First-principles data

| Formula | System | Functional | Remark | O 1s chemical shift in binding energy, referenced to the average of all O sites in the defect-free film [eV] |
|---|---|---|---|---|
| amorphous In-Ga-Zn-O (In:Ga:Zn = 1:3:6) | O atom (neighbours Zn at 1.90 Å (which has 4 O), Zn at 1.97 Å (4 O), Zn at 2.00 Å (4 O), Zn at 2.09 Å (5 O); 3.06 Å from the defect) at an O vacancy holding one H (charge -1; as H on metal; the missing O was bonded to 2 Ga and 2 Zn; nearest metals Ga at 1.3 Å, Zn at 1.8 Å, Zn at 2.0 Å, Zn at 3.1 Å and Ga at 3.6 Å) | LAK ΔSCF on r2SCAN geometries | not checked against measurements; a learned potential made the glass; metals trap two of the electrons, and in HSE06 such forms are almost never as stable as charge +1; includes a lasting rearrangement of the glass; without the cell's charged background, about 0.2 eV higher per unit of positive charge | -0.19 |
| amorphous In-Ga-Zn-O (In:Ga:Zn = 10:1:1) | O atom (neighbours Ga at 1.85 Å (which has 5 O), In at 2.13 Å (5 O), In at 2.20 Å (5 O), In at 2.21 Å (6 O); 2.43 Å from the defect) at interstitial H (charge -1; as H on metal; nearest metals In at 2.0 Å, In at 2.0 Å, In at 2.5 Å, In at 3.0 Å and Zn at 3.1 Å) | HSE06 ΔSCF on r2SCAN geometries | not checked against measurements; a learned potential made the glass; usually not the lowest form at this charge; without the cell's charged background, about 0.2 eV higher per unit of positive charge | -0.05 |